Calculated properties

calcium imide (R3m, No. 160) was studied in DFT-PBEsol, where its minimum principal converse piezoelectric coefficient d with the field along the polar axis equals 1.0 pC/N, its max. thickness-shear k² equals 18.8 %, its largest thin-film transverse piezoelectric coefficient e31,f equals 2.01 C/m² and its maximum energy harvesting figure of merit e31,f²/ε equals 17.3 GPa.
Within the learned potential PET-MAD, at its own relaxed structure and not DFT's, Zr11Ga5 (Amm2, No. 38) is found to have a MLIP-relaxed volume of 20.86 Å3/atom, a formation energy ΔEf with structures relaxed and evaluated by a machine-learned interatomic potential of -0.458 eV atom⁻¹ and a ΔE_MLIP vs. competing phases (all phases MLIP-relaxed) of 70 meV per atom.
NbReIrGa (F-43m, No. 216) was studied in DFT-r2SCAN, where its cell volume per atom equals 15.2 Å3/atom.
Within r2SCAN+rVV10, CsRbPdC2 (P3m1) is found to have a net magnetization of 0.00 μB per atom.